First-principles data

With PBEsol on rescaled r2SCAN geometries, we obtain for cleavage fracture on a (111) plane decorated with Nb_Co substitutional defects in CoSi2 in Fm-3m (fluorite prototype, 2.05 Nb/nm² or 1 per 4 primitive cells in the plane, uncharged cell, cleavage between planes with d = 1.53 Å, Si outermost on both fracture surfaces) (remark: not checked against measurements) a change in rigid work of separation per Nb atom relative to the pure crystal of -0.39 eV, a critical stress σc for rigid cleavage, estimated at the r²SCAN peak-stress opening of 28.1 GPa and a relative change in maximum cleavage stress with respect to the pristine crystal, estimated at the separation where the r²SCAN traction peaks of -3.5 %.
Calculations on the reaction HI* → H* + I* on Ir(111) precovered with 13.6 F per nm² (1.03 nm² cell) with rev-vdW-DF2 (remark: not checked against measurements; an adsorbed state may be short-lived) yield a ΔE_rxn (species adsorbed separately) of -0.55 eV.
With LAK on r2SCAN geometries, we obtain for an O atom (bonded to 2 In, 1 Ga and 1 Zn; 2.69 Å from the defect) at an O vacancy with one H 3.8 Å away (charge -1; as H on metal; the missing O was bonded to 1 Ga and 2 Zn; the metals nearest to the vacant site are In at 1.6 Å, In at 1.8 Å, Zn at 1.9 Å, Zn at 3.5 Å and In at 3.6 Å) in a-InGaZnO (In:Ga:Zn = 5:1:3) (remark: such values missed their lab check; a learned potential made the glass; it may ionize in a larger cell; metals trap two of the electrons, and in HSE06 such forms are almost never as stable as charge +1) a ¹⁷O NMR quadrupolar coupling parameter C_Q of -3.06 MHz.
Calculations on CHNH2 adsorbed on Al/Cu-terminated θ-CuAl2(101) with optB88-vdW//rev-vdW-DF2 (remark: the same calculation in rev-vdW-DF2 missed its lab check) yield a formation energy (gas-phase references: CH4, NH3, H2) of 1.29 eV.
Calculations on zinc replacing titanium (Zn_Ti) in Ti2N in P42/mnm with PBEsol on r2SCAN geometries (remark: not checked against measurements) yield a solution energy of Zn relative to bulk Zn and bulk Ti of 3.22 eV.
Calculations on cleavage fracture on a (100) plane decorated with Al_Cu substitutional defects in Cu in Fm-3m (Al coverage 3.92 atoms nm⁻² or 1 per 4 primitive 1×1 cells, no net cell charge, cleavage through a 1.79 Å interlayer gap) with RPBE on rescaled r2SCAN geometries (remark: not checked against measurements) yield a change in rigid work of separation per Al atom relative to the pure crystal of 0.06 eV, a critical stress σc for rigid cleavage, estimated at the r²SCAN peak-stress opening of 18.3 GPa and a relative change in maximum cleavage stress with respect to the pristine crystal, estimated at the separation where the r²SCAN traction peaks of 0.2 %.
With PBEsol on HSE06 geometries, we obtain for a defect pair of germanium replacing gallium and titanium replacing gallium (Ge_Ga–Ti_Ga) in monoclinic Ga2O3 (charge +1, spin 1/2, on the Ga site with 4 O at a mean 1.84 Å and the Ga site with 6 O at a mean 2.00 Å, about C1 symmetry, nucleus: Ti with 6 O at 1.96 to 2.13 Å, part of the defect and with the most spin) (remark: not checked against measurements) a CQ(⁴⁷Ti) of 18.6 MHz.
With RPBE//rev-vdW-DF2, we obtain for Cl adatom on Co/Si-terminated CoSi(100) with 3.4 CO per nm² preadsorbed (simulation cell of 1.17 nm² in the surface plane) (remark: the same calculation in rev-vdW-DF2 missed its lab check on clean surfaces) a ΔE_ads (negative for stable adsorption) of -3.03 eV and an E_ads − E_ads(clean surface), positive if weaker of -0.02 eV.
With ωB97X-D3(BJ), we obtain for the gas-phase protolysis Mo(CH2CHCH2)Cp(CO)2 + H2O2 → Mo(OOH)Cp(CO)2 + CH3CHCH2 an interatomic distance R(Mo-O) of the newly created bond in the first product of 2.06 Å, a Mo-O Mayer BO (bond formed, product 1) of 1.10, a Mo Hirshfeld charge (first product) of 0.41 e, a new H–C bond length in the second product of 1.10 Å and a Mayer bond order of the new H-C bond in the second product of 0.96.
Calculations on the Pt(111)/Pca2_1-Hf0.5Zr0.5O2(111)/Pt(111) junction in short circuit (fcc platinum strained onto a cation-ordered film of 10 cation planes, sharp-interface monodomain model, polarization relative to the cubic CaF₂-type structure, first plane at the tail of the polarization vector) with r2SCAN+rVV10 (remark: not checked against measurements; an electrode reconstructed) yield an out-of-plane component of the cation–anion relative polar displacement for cation layer 1 of 0.13 Å, an out-of-plane component of the cation–anion relative polar displacement for cation layer 2 of 0.17 Å, an out-of-plane component of the cation–anion relative polar displacement for cation layer 3 of 0.17 Å, an out-of-plane component of the cation–anion relative polar displacement for cation layer 4 of 0.17 Å, an out-of-plane component of the cation–anion relative polar displacement for cation layer 5 of 0.17 Å and an out-of-plane component of the cation–anion relative polar displacement for cation layer 6 of 0.17 Å.
Calculations on La on Al's site next to interstitial O in alpha-Al2O3 in R-3c (charge 0, C1 symmetry, local vibrational mode: the 2nd highest of 2, mainly a stretch of Al-O) with HSE06 at r2SCAN's lattice (remark: its lab check passed, but had no case like this; may lie within the host's longitudinal optical band) yield an ω_harm of 906 cm^-1.
With r2SCAN on r2SCAN+rVV10 geometries, we obtain for an O atom (in O2; bonded to O, and to As of the surface) of reacted O3 (split into O2 (on As and Ga) and O (on As and Ga)) on bare In0.5Ga0.5As(110) (coverage 0.69 per nm²) (remark: the alloy is an ordered stand-in; other products may be lower; less sure, as electrons probably drifted into a level that the hole pulls down) a Bader atomic charge q(O) in the core-hole final state, hole charge counted of -0.39 e and a Bader electron gain ΔN of the adsorbate in response to core ionization (overestimates the transferred charge) of 0.66.